{"compound": "3C-silicon carbide", "system": "(110) face, 10.8 Å layer with hydrogen surface passivation", "method": "r2SCAN meta-GGA", "theoretical smallest direct gap [eV]": 2.281, "expt.": "bulk SiC (cubic, F-43m): smallest direct gap 6.0 eV (300 K)"}
{"compound": "MgCdZn₂O₄", "space_group": "#6", "method": "DFT (PBEsol)", "volume [Å³/atom]": 13}
{"compound": "SnCuO₂", "space_group": "#99", "system": "isolated sheet, 3-layer", "method": "PBE+D3", "remark": "doubtful", "density of states within about 0.2 eV of the Fermi level [states/eV per atom]": 0.339}
{"compound": "MoGe", "space_group": "#198", "system": "(001) face, film thickness 4.9 Å", "method": "DFT (PBEsol)", "work function [eV]": 4.6}
{"compound": "tetragonal zirconium dioxide", "system": "(100) face, film thickness 7.2 Å", "method": "MACE-MPA-0 (machine-learned potential)", "surface energy [J/m2]": 0.8, "expt.": "ZrO2 (tetragonal, P42/nmc): mean surface energy 0.9 J/m² (powder, nanostructure, surface enthalpy, nanocrystalline, area from XRD crystallite size, oxide melt solution calorimetry)"}
{"compound": "Bi₃SbS₃Te₃", "space_group": "#6", "system": "isolated sheet, 2-layer", "method": "PBE+D3(BJ)", "remark": "doubtful", "ionization potential [eV]": 5.5}
{"compound": "rutile (titanium dioxide)", "system": "(110) face, film thickness 9.7 Å", "method": "DFT (PBE)", "remark": "doubtful: it includes the strain energy of another functional's geometry", "surface energy [J/m2]": 0.7, "expt.": "TiO2 (rutile, P42/mnm): mean surface energy 2.2 J/m² (anhydrous surface)"}
{"compound": "HfZrO₄ (HZO)", "space_group": "#31", "system": "neutral Zr-site vacancy, supercell size: 24 atoms", "method": "DFT-LDA", "net spin moment of the cell [μB]": 4, "largest spin moment on one atom [μB]": 0.789}
{"compound": "alpha-SnSe", "space_group": "Pnma", "system": "sheet, 4 layers", "method": "rev-vdW-DF2", "mean distance to the nearest neighbour [Å]": 2.763, "height between the outermost atoms [Å]": 20.42, "mean spacing of the layers [Å]": 5.829}
{"compound": "Pt₃TeS₃Se₂", "space_group": "#8", "system": "neutral Se-site vacancy (site 2 of 2), 27-atom simulation cell, with respect to the elemental phases", "method": "PBE+D3(BJ)", "formation energy [eV]": 1.8}
{"compound": "wurtzite aluminum antimonide", "system": "(112̄0) face, film thickness 8.7 Å", "method": "PBEsol+D3(BJ)", "remark": "doubtful: it includes the strain energy of another functional's geometry", "surface energy [J/m2]": 0.8}
{"compound": "Mg₄SnSiO₈", "space_group": "#216", "method": "DFT (PBEsol)", "electron effective mass [m_e]": 0.33}